[r2SCAN+U] Cs2NiGaO4 [I-4]: density = 5.36 g/cm3, formation energy ΔEcp relative to the most competing phases = 77 meV per atom
[r²SCAN] Ag3CuZn4Ge2Si2Te12 [P1]: density = 5.39 g/cm3, formation energy ΔEcp relative to the most competing phases = 46 meV per atom, atomisation energy per atom = 2.83 eV/atom
[r²SCAN] Ti4V3Co [Im-3m]: density = 5.49 g/cm3, formation energy ΔEcp relative to the most competing phases = 13 meV per atom, atomisation energy per atom = 4.78 eV/atom, density of states at the Fermi energy = 1.18 per eV per atom
[r²SCAN] Re3CoIr [Cmcm]: density = 19.57 g/cm3, formation energy ΔEcp relative to the most competing phases = 86 meV per atom, atomisation energy per atom = 7.00 eV/atom, density of states at the Fermi energy = 0.47 per eV per atom
[r2SCAN+rVV10] zinc silicon diarsenide [Pmc21]: density = 4.75 g/cm3, formation energy ΔEcp relative to the most competing phases = 33 meV per atom, atomisation energy per atom = 3.39 eV/atom; vs measured: ZnSiAs2 (chalcopyrite, I-42d): density 4.69 g/cm³ (pycnometric)
[r2SCAN+U] CuRhO2 [P63/mmc]: density = 7.02 g/cm3
[r2SCAN+D4] germanium(II) selenide [Cmc21]: density = 5.42 g/cm3, formation energy ΔEcp relative to the most competing phases = 55 meV per atom; vs measured: GeSe (Pnma): density 5.6 g/cm³
[r2SCAN+rVV10] Y4As3Se [Pm-3m]: density = 5.65 g/cm3, formation energy ΔEcp relative to the most competing phases = 7 meV per atom, atomisation energy per atom = 5.60 eV/atom, density of states at the Fermi energy = 0.20 per eV per atom
[optB86b-vdW] Pb2SiAs [P-3m1]: density = 7.90 g/cm3, formation energy ΔEcp relative to the most competing phases = 69 meV per atom, density of states at the Fermi energy = 0.55 per eV per atom
[r²SCAN] KSrBiTeO6 [P21]: density = 6.31 g/cm3, formation energy ΔEcp relative to the most competing phases = -18 meV per atom, atomisation energy per atom = 4.25 eV/atom
[GGA-PBEsol] B4CN2 [I41/amd]: density = 3.12 g/cm3, formation energy ΔEcp relative to the most competing phases = 240 meV per atom, density of states at the Fermi energy = 0.12 per eV per atom
[r²SCAN] La2YSi6N11 [P4bm]: density = 4.65 g/cm3, formation energy ΔEcp relative to the most competing phases = -4 meV per atom, atomisation energy per atom = 6.17 eV/atom